When C14 HfMn$_{2}$ in P6$_{3}$/mmc is calculated with DFT (PBEsol), the local spin moment on Hf is 0.05 μ_B and the local spin moment on Mn is 0.71 μ_B.
When cubic Laves phase HfCo$_{2}$ is calculated with DFT (PBEsol), the local spin moment on Hf is 0.04 μ_B and the local spin moment on Co is 0.28 μ_B.
We ran rev-vdW-DF2 on B2 HfCo and found that its local spin moment on Hf is 0.00 μ_B and its local spin moment on Co is 0.00 μ_B.
When C15 HfZn$_{2}$ in Fd-3m is calculated with DFT-LDA, the local spin moment on Hf is 0.10 μ_B.